Compound & Symmetry & Case & Theory & Remark & Result \\
\hline
Mn₅Nb₄Ti & P4/mmm, No. 123 & - & r²SCAN & - & Ti 3d orbital occupancy per atom 2.9; centroid of the occupied Ti 3d PDOS (EF = 0) -1.63 eV; Nb 4d orbital occupancy per atom 4.3; centroid of the occupied Nb 4d PDOS (EF = 0) -2.59 eV; Mn 3d orbital occupancy per atom 6.0; centroid of the occupied Mn 3d PDOS (EF = 0) -1.59 eV \\
Ba2CaIn3Sn4 & P-4m2 & - & r²SCAN & - & Ba 5d partial density of states at the Fermi level per eV per Ba atom 0.47; Ca 3d partial density of states at the Fermi level per eV per Ca atom 0.42; In 5s partial density of states at the Fermi level per eV per In atom 0.19; In 5p partial density of states at the Fermi level per eV per In atom 0.34; Sn 5s partial density of states at the Fermi level per eV per Sn atom 0.10; Sn 5p partial density of states at the Fermi level per eV per Sn atom 0.33 \\
La5BiTe5 & C2/m & - & r²SCAN+rVV10 & - & closest La–Te contact distance 3.19 Å; closest La–Bi contact distance 3.24 Å \\
GaAl14Si & Amm2 & - & r²SCAN & metallic, and in good metals electrons carry most of the heat & bulk-to-shear modulus ratio 2.86; longitudinal speed of sound 6.48 km s⁻¹; transverse acoustic velocity 3.16 km s⁻¹; average acoustic velocity 3.55 km s⁻¹; Debye temperature TD 421 K; κph,min 1.1 W/(m·K) \\
Cs2BaCeF8 & I-4m2 & - & r²SCAN & - & distance to the convex hull 29 meV per atom; cohesive energy 4.93 eV/atom; mass per unit volume 4.75 g cm⁻³ \\
C₁₀H₉FN₂O₄ & P-1, No. 2 & - & r²SCAN+rVV10 & - & hole effective mass mh* at 17° from [100] 3.5 m_e; m*h (17° off [01−1]) 8.6 m_e; m*h (16° off [1−1−1]) 11 m_e \\
AsU₂ & P2₁/m, No. 11 & - & r²SCAN & - & ⟨q_Bader⟩(U) 0.69 e; ⟨q_Bader⟩(As) -1.38 e \\
Pd₅ScSe & P4/mmm, No. 123 & - & r²SCAN & - & Fermi-level density of states 0.52 per eV per atom \\
Ni₄Pd₄Pt & I4/mmm, No. 139 & - & r²SCAN & - & DOS(EF) (with SOC) 1.19 per eV per atom \\
F₃O₃V₂ & P1, No. 1 & - & r²SCAN+U & - & m*_DOS (electrons) 5.5 m_e; Nc at 300 K 3.2e+20 cm⁻³; energy separation to the next conduction band of the same spin 0.36 eV; m*_DOS,h 18 m_e; VB effective density of states at 300 K 1.9e+21 cm⁻³; spacing between the uppermost valence band and the next one of like spin 0.12 eV \\
Ru₅ZnZr₆ & Immm, No. 71 & 99Ru Mössbauer effect & r²SCAN & - & site-averaged isomer shift δIS (rel. to Ru metal) 0.00 mm/s \\
TlMgNpCl6 & P-31c & - & r²SCAN+U & - & magnetic moment on the neptunium atom 3.71 μ_B \\
KV(SO4)2 & C2/m & - & HSE & - & computed Eg^dir 3.25 eV \\
Mn₅NiV₆ & Immm, No. 71 & - & r²SCAN & - & average volume per atom 13.0 A^3/atom \\
Ti3NiIr2Ga2Al & Amm2 & - & r²SCAN & - & closest Ni–Al contact distance 2.41 Å; closest Ni–Ga contact distance 2.43 Å; closest Ir–Al contact distance 2.61 Å; closest Ti–Ir contact distance 2.65 Å \\
Ba6Rh2Ag & P-31m & - & r²SCAN & - & average volume per atom 44.8 A^3/atom \\